First-principles data

We ran HSE on a vanadium-for-molybdenum substitution paired with an adjacent hydrogen adatom in free-standing 2H-phase monolayer MoSe2 (remark: the same atoms are lower as another defect; such sites, shapes and spins missed their lab check) and found that its net magnetic moment from spin at q = 0 is 0.0 μB, its minimum V–H distance for defect charge 0 is 1.76 Å, its Bader charge on V (q = 0) is 1.28 e, its minimum H–Se distance for defect charge 0 is 1.66 Å, its Bader charge on H (q = 0) is -0.07 e and its net magnetic moment from spin at q = -1 is 1 μB.